First-principles data

HISS predicts that a Si-centred dangling bond with O₂Si back-bonds near the interface of SiO2 grown on Si(110) (distance from interface 1 into the amorphous SiO2: 1.4 Å) (remark: one site in one model; one charge is only metastable; the same calculation in HSE06 missed its lab check) has a Fermi energy relative to the Si VBM at which charge states 0 and -1 are equally stable of 1.91 eV.